DFT results

| Formula | Symmetry | System | Functional | ΔE_ads (molecularly adsorbed H₂S, this calculation's functional) [eV] |
|---|---|---|---|---|
| Ag₂CdSiTeSe₃ | Cm | (010) facet | r2SCAN+rVV10 | -0.87 |